Computed values

A neutral tungsten-on-vanadium antisite in vanadium tungsten molybdenum silicide VW2MoSi8 (P4/mmm) (48-atom simulation cell, with respect to the elemental phases) was studied in GGA-PBEsol, where its formation energy E_f equals 0.24 eV.
Within GGA-PBEsol, a neutral titanium-on-magnesium antisite in lithium magnesium titanium oxide Li2MgTiO4 (I-4m2) (40-atom simulation cell, with respect to the elemental phases) is found to have a formation energy E_f of -0.67 eV.
A neutral Ir-on-Rh antisite in Ir3Rh (P4/mmm) (32-atom cell, Ir-rich) was studied in HSE (remark: doubtful: it includes the strain energy of another functional's geometry), where its formation energy E_f equals -0.08 eV.
Within GGA-PBEsol, a neutral silver-on-copper antisite in Ag2CuAl2 intermetallic (R3m) (35-atom simulation cell, with respect to the elemental phases) is found to have a formation energy E_f of -0.01 eV.
Within BEEF-vdW, a neutral molybdenum-on-niobium antisite (site 3 of 3) in Nb3Mo4 intermetallic (R3m) (28-atom supercell, Mo-rich conditions) (remark: doubtful: it includes the strain energy of another functional's geometry) is found to have a formation energy E_f of -0.20 eV.
Within GGA-PBEsol, a neutral silver-on-gold antisite (site 3 of 3) in lanthanum gold silver germanide La2Au4AgGe3 (P-4m2) (30-atom simulation cell, with respect to the elemental phases) is found to have a formation energy E_f of 0.63 eV.
Within MACE-MPA-0 (machine-learned potential), a neutral sulfur-on-selenium antisite (site 2 of 4) in PtSSe (P3m1) (36-atom simulation cell, with respect to the elemental phases) (remark: doubtful: it includes the strain energy of another functional's geometry) is found to have a formation energy E_f of -0.03 eV.
A neutral C vacancy in Mo5Ge3C (P63/mcm) (36-atom cell, from the pure elements) was studied in r²SCAN, where its formation energy E_f equals 0.58 eV.
Within HSE, a neutral bismuth vacancy defect in As2BiY3 (P-3m1) (24-atom simulation cell, with respect to the elemental phases) (remark: doubtful: it includes the strain energy of another functional's geometry) is found to have a formation energy E_f of 2.52 eV.
Within BEEF-vdW, a neutral Ni vacancy (site 1 of 2) in CoPtNi6 (P-6m2) (24-atom cell, from the pure elements) (remark: doubtful: it includes the strain energy of another functional's geometry) is found to have a formation energy E_f of 0.95 eV.
A neutral manganese vacancy defect in TaNbMoMn intermetallic (F-43m) (32-atom simulation cell, with respect to the elemental phases) was studied in WC (remark: doubtful: it includes the strain energy of another functional's geometry), where its formation energy E_f equals 3.14 eV.
A neutral indium-on-gallium antisite (site 2 of 2) in indium gallium aluminum phosphide In2Ga2Al3P7 (P1) (28-atom simulation cell, with respect to the elemental phases) was studied in r²SCAN, where its formation energy E_f equals 0.32 eV.
Within GGA-PBEsol, a neutral palladium vacancy defect in Pd4Ni5 intermetallic (I4/mmm) (27-atom supercell, Ni-rich conditions) is found to have a formation energy E_f of 1.83 eV.
Within GGA-PBEsol, a neutral cobalt vacancy defect (next to 5 Co, 2 Ni and 6 Ti) in Ti5Co6Ni intermetallic (C2/m) (24-atom simulation cell, with respect to the elemental phases) is found to have a formation energy E_f of 0.84 eV.
Within GGA-PBEsol, a neutral Si interstitial in LaV2Si2C (P4/mmm) (24-atom cell, from the pure elements) is found to have a formation energy E_f of 4.07 eV.
A neutral nitrogen vacancy defect (site 4 of 4) in strontium magnesium tin nitride SrMg3SnN4 (Cm) (27-atom simulation cell, with respect to the elemental phases) was studied in HSE (remark: doubtful: it includes the strain energy of another functional's geometry), where its formation energy E_f equals 2.66 eV.